Simulation summary

formula  symmetry  system  functional  remark  result
4H-SiC  -  substitutional lithium on the silicon site (LiSi), 4H, Si(k) site, q = -3, defect concentration 1×10²⁰ cm⁻³, free-carrier scattering neglected  PBEsol (partly with r²SCAN force constants) + T-matrix and Boltzmann transport  the same calculation in r2SCAN missed its lab check on dopants that give free carriers  mean phonon-defect scattering rate from the mass change alone (2 THz) 0.044 ns⁻¹; mean phonon-defect scattering rate from the mass change alone (3 THz) 0.22 ns⁻¹; mean phonon-defect scattering rate from the mass change alone (4 THz) 0.67 ns⁻¹; mean phonon-defect scattering rate from the mass change alone (6 THz) 3.1 ns⁻¹; mean phonon-defect scattering rate from the mass change alone (8 THz) 13 ns⁻¹; mean phonon-defect scattering rate from the mass change alone (12 THz) 74 ns⁻¹
beta-Ga2O3  C2/m  Si on Ga's site, tetrahedral Ga site, charge +1, no free-carrier scattering, 1e20 defects/cm³  HSE06 (partly with r²SCAN force constants) + T-matrix and Boltzmann transport  the same calculation in r2SCAN missed its lab check on dopants that give free carriers; the longest shear waves are probably too slow  mean phonon-defect scattering rate from the mass change alone (1 THz) 0.027 ns⁻¹
α-Al₂O₃  -  substitutional nickel on the aluminum site (NiAl), q = +1, n_def = 1 × 10²⁰ cm⁻³, no scattering by free carriers  HSE06 (partly with r²SCAN force constants) + T-matrix and Boltzmann transport  the same calculation in r2SCAN missed its lab check on dopants that give free carriers  mean phonon-defect scattering rate from the mass change alone (2 THz) 0.11 ns⁻¹; mean phonon-defect scattering rate from the mass change alone (3 THz) 0.71 ns⁻¹; mean phonon-defect scattering rate from the mass change alone (4 THz) 3.2 ns⁻¹; mean phonon-defect scattering rate from the mass change alone (6 THz) 57 ns⁻¹; mean phonon-defect scattering rate from the mass change alone (8 THz) 75 ns⁻¹; mean phonon-defect scattering rate from the mass change alone (12 THz) 34 ns⁻¹
periclase (MgO)  -  substitutional rhodium on the magnesium site (RhMg), q = +1, n_def = 1 × 10²⁰ cm⁻³, no scattering by free carriers  PBEsol (partly with r²SCAN force constants) + T-matrix and Boltzmann transport  the same calculation in r2SCAN missed its lab check on dopants that give free carriers  mean phonon-defect scattering rate from the mass change alone (2 THz) 1.6 ns⁻¹; mean phonon-defect scattering rate from the mass change alone (3 THz) 17 ns⁻¹; mean phonon-defect scattering rate from the mass change alone (4 THz) 220 ns⁻¹; mean phonon-defect scattering rate from the mass change alone (6 THz) 78 ns⁻¹; mean phonon-defect scattering rate from the mass change alone (8 THz) 27 ns⁻¹; mean phonon-defect scattering rate from the mass change alone (12 THz) 19 ns⁻¹
ZnInGaO4  R3m  Cr on Zn's site, ordered model, charge +2, 2 unpaired electrons, no free-carrier scattering, 1e20 defects/cm³  HSE06 (partly with r²SCAN force constants) + T-matrix and Boltzmann transport  the same calculation in r2SCAN missed its lab check on dopants that give free carriers; leaves out scattering by the defect's spin or reorientation; the real, disordered material conducts heat much less well  mean phonon-defect scattering rate from the mass change alone (0.5 THz) 0.00020 ns⁻¹; mean phonon-defect scattering rate from the mass change alone (1 THz) 0.0034 ns⁻¹; mean phonon-defect scattering rate from the mass change alone (1.5 THz) 0.018 ns⁻¹; mean phonon-defect scattering rate from the mass change alone (2 THz) 0.070 ns⁻¹; mean phonon-defect scattering rate from the mass change alone (3 THz) 0.92 ns⁻¹; mean phonon-defect scattering rate from the mass change alone (4 THz) 3.8 ns⁻¹
diamond cubic Si  Fd3̄m, #227  substitutional vanadium dopant, defect charge -1, spin moment 2 μB, concentration 1·10²⁰ cm⁻³, neglecting scattering by free electrons and holes  HSE06 (partly with r²SCAN force constants) + T-matrix and Boltzmann transport  the same calculation in r2SCAN missed its lab check on dopants that give free carriers; leaves out scattering by the defect's spin or reorientation; from a small supercell, whose images affect the defect strongly  mean phonon-defect scattering rate from the mass change alone (1 THz) 0.018 ns⁻¹; mean phonon-defect scattering rate from the mass change alone (1.5 THz) 0.10 ns⁻¹; mean phonon-defect scattering rate from the mass change alone (2 THz) 0.39 ns⁻¹; mean phonon-defect scattering rate from the mass change alone (3 THz) 4.7 ns⁻¹; mean phonon-defect scattering rate from the mass change alone (4 THz) 29 ns⁻¹; mean phonon-defect scattering rate from the mass change alone (6 THz) 19 ns⁻¹
bixbyite In2O3  Ia-3  S on O's site, neutral, 1e20 defects/cm³  HSE06 (partly with r²SCAN force constants) + T-matrix and Boltzmann transport  the same calculation in r2SCAN missed its lab check  mean phonon-defect scattering rate from the mass change alone (0.5 THz) 0.00028 ns⁻¹; mean phonon-defect scattering rate from the mass change alone (1 THz) 0.0044 ns⁻¹; mean phonon-defect scattering rate from the mass change alone (1.5 THz) 0.022 ns⁻¹; mean phonon-defect scattering rate from the mass change alone (2 THz) 0.069 ns⁻¹; mean phonon-defect scattering rate from the mass change alone (3 THz) 0.27 ns⁻¹; mean phonon-defect scattering rate from the mass change alone (4 THz) 0.34 ns⁻¹
monoclinic HfO₂  P2₁/c, #14  substitutional carbon on the hafnium site (CHf), neutral, off-site C, vacancy–interstitial-like, defect concentration 1×10²⁰ cm⁻³  r²SCAN + T-matrix and Boltzmann transport  this method missed its lab check; the host's anharmonic force constants fit less well than usual  mean phonon-defect scattering rate from the mass change alone (1.5 THz) 0.86 ns⁻¹; mean phonon-defect scattering rate from the mass change alone (2 THz) 2.6 ns⁻¹; mean phonon-defect scattering rate from the mass change alone (3 THz) 14 ns⁻¹; mean phonon-defect scattering rate from the mass change alone (4 THz) 39 ns⁻¹; mean phonon-defect scattering rate from the mass change alone (6 THz) 52 ns⁻¹; mean phonon-defect scattering rate from the mass change alone (8 THz) 16 ns⁻¹
C  Fd3̄m, #227  substitutional silver dopant (AgC), charge state 0, 3 unpaired spins, defect concentration 1e20 cm⁻³  r²SCAN + T-matrix and Boltzmann transport  this method missed its lab check; leaves out scattering by the defect's spin or reorientation  mean phonon-defect scattering rate from the mass change alone (4 THz) 4.7 ns⁻¹; mean phonon-defect scattering rate from the mass change alone (6 THz) 68 ns⁻¹; mean phonon-defect scattering rate from the mass change alone (8 THz) 880 ns⁻¹; mean phonon-defect scattering rate from the mass change alone (12 THz) 120 ns⁻¹; mean phonon-defect scattering rate from the mass change alone (16 THz) 62 ns⁻¹; mean phonon-defect scattering rate from the mass change alone (24 THz) 76 ns⁻¹
wurtzite AlN  P6₃mc, #186  substitutional manganese on the aluminum site (MnAl), charge state 0, 4 unpaired spins, defect concentration 1e20 cm⁻³  r²SCAN + T-matrix and Boltzmann transport  this method missed its lab check; leaves out scattering by the defect's spin or reorientation  mean phonon-defect scattering rate from the mass change alone (2 THz) 0.13 ns⁻¹; mean phonon-defect scattering rate from the mass change alone (3 THz) 0.81 ns⁻¹; mean phonon-defect scattering rate from the mass change alone (4 THz) 3.4 ns⁻¹; mean phonon-defect scattering rate from the mass change alone (6 THz) 49 ns⁻¹; mean phonon-defect scattering rate from the mass change alone (8 THz) 52 ns⁻¹; mean phonon-defect scattering rate from the mass change alone (12 THz) 40 ns⁻¹
hexagonal GaN  -  substitutional selenium on the nitrogen site (SeN), q = +1, n_def = 1 × 10²⁰ cm⁻³, no scattering by free carriers  HSE06 (partly with r²SCAN force constants) + T-matrix and Boltzmann transport  the same calculation in r2SCAN missed its lab check on dopants that give free carriers  mean phonon-defect scattering rate from the mass change alone (1 THz) 0.039 ns⁻¹; mean phonon-defect scattering rate from the mass change alone (1.5 THz) 0.21 ns⁻¹; mean phonon-defect scattering rate from the mass change alone (2 THz) 0.72 ns⁻¹; mean phonon-defect scattering rate from the mass change alone (3 THz) 5.1 ns⁻¹; mean phonon-defect scattering rate from the mass change alone (4 THz) 26 ns⁻¹; mean phonon-defect scattering rate from the mass change alone (6 THz) 14 ns⁻¹
cubic BAs  F-43m  Mo on B's site, charge +1, 2 unpaired electrons, no free-carrier scattering, 1e20 defects/cm³  PBEsol (partly with r²SCAN force constants) + T-matrix and Boltzmann transport  the same calculation in r2SCAN missed its lab check on dopants that give free carriers; leaves out scattering by the defect's spin or reorientation; from a small supercell, whose images affect the defect strongly  mean phonon-defect scattering rate from the mass change alone (1.5 THz) 0.40 ns⁻¹; mean phonon-defect scattering rate from the mass change alone (2 THz) 1.6 ns⁻¹; mean phonon-defect scattering rate from the mass change alone (3 THz) 20 ns⁻¹; mean phonon-defect scattering rate from the mass change alone (4 THz) 82 ns⁻¹; mean phonon-defect scattering rate from the mass change alone (6 THz) 26 ns⁻¹; mean phonon-defect scattering rate from the mass change alone (8 THz) 26 ns⁻¹
wurtzite ZnO  -  substitutional arsenic on the zinc site (AsZn), q = +1, n_def = 1 × 10²⁰ cm⁻³, no scattering by free carriers  r²SCAN + T-matrix and Boltzmann transport  this method missed its lab check on dopants that give free carriers; the longest shear waves are probably too slow  mean phonon-defect scattering rate from the mass change alone (0.5 THz) 0.00027 ns⁻¹; mean phonon-defect scattering rate from the mass change alone (1 THz) 0.0041 ns⁻¹
zinc-blende BP  F-43m  Ga on B's site, neutral, 1e20 defects/cm³  HSE06 (partly with r²SCAN force constants) + T-matrix and Boltzmann transport  the same calculation in r2SCAN missed its lab check  mean phonon-defect scattering rate from the mass change alone (1.5 THz) 0.13 ns⁻¹; mean phonon-defect scattering rate from the mass change alone (2 THz) 0.47 ns⁻¹; mean phonon-defect scattering rate from the mass change alone (3 THz) 3.4 ns⁻¹; mean phonon-defect scattering rate from the mass change alone (4 THz) 19 ns⁻¹; mean phonon-defect scattering rate from the mass change alone (6 THz) 240 ns⁻¹; mean phonon-defect scattering rate from the mass change alone (8 THz) 85 ns⁻¹
zincblende AlAs  -  substitutional antimony on the arsenic site (SbAs), neutral charge state, defect density 1×10²⁰ cm⁻³  HSE06 (partly with r²SCAN force constants) + T-matrix and Boltzmann transport  the same calculation in r2SCAN missed its lab check  mean phonon-defect scattering rate from the mass change alone (0.5 THz) 0.0064 ns⁻¹; mean phonon-defect scattering rate from the mass change alone (1 THz) 0.12 ns⁻¹; mean phonon-defect scattering rate from the mass change alone (1.5 THz) 0.94 ns⁻¹; mean phonon-defect scattering rate from the mass change alone (2 THz) 6.3 ns⁻¹; mean phonon-defect scattering rate from the mass change alone (3 THz) 25 ns⁻¹; mean phonon-defect scattering rate from the mass change alone (4 THz) 16 ns⁻¹
cubic AlP  -  substitutional carbon on the aluminum site (CAl), q = +1, n_def = 1 × 10²⁰ cm⁻³, no scattering by free carriers  HSE06 (partly with r²SCAN force constants) + T-matrix and Boltzmann transport  the same calculation in r2SCAN missed its lab check on dopants that give free carriers  mean phonon-defect scattering rate from the mass change alone (1 THz) 0.010 ns⁻¹; mean phonon-defect scattering rate from the mass change alone (1.5 THz) 0.055 ns⁻¹; mean phonon-defect scattering rate from the mass change alone (2 THz) 0.19 ns⁻¹; mean phonon-defect scattering rate from the mass change alone (3 THz) 1.3 ns⁻¹; mean phonon-defect scattering rate from the mass change alone (4 THz) 7.0 ns⁻¹; mean phonon-defect scattering rate from the mass change alone (6 THz) 30 ns⁻¹
zinc-blende GeSi  F-43m  Hf on Si's site, ordered model, neutral, 1e20 defects/cm³  HSE06 (partly with r²SCAN force constants) + T-matrix and Boltzmann transport  the same calculation in r2SCAN missed its lab check; from a small supercell, whose images affect the defect strongly; the real, disordered material conducts heat much less well  mean phonon-defect scattering rate from the mass change alone (0.5 THz) 0.043 ns⁻¹; mean phonon-defect scattering rate from the mass change alone (1 THz) 0.93 ns⁻¹; mean phonon-defect scattering rate from the mass change alone (1.5 THz) 9.2 ns⁻¹; mean phonon-defect scattering rate from the mass change alone (2 THz) 120 ns⁻¹; mean phonon-defect scattering rate from the mass change alone (3 THz) 56 ns⁻¹; mean phonon-defect scattering rate from the mass change alone (4 THz) 36 ns⁻¹